Simulation summary

formula; symmetry; method; magnetic moment per atom [Bohr magnetons per atom]
Ti2PtIn; P4/mmm; DFT-r2SCAN; 0.00
CaMnTi(PO4)3; Cc; r2SCAN+U; 0.22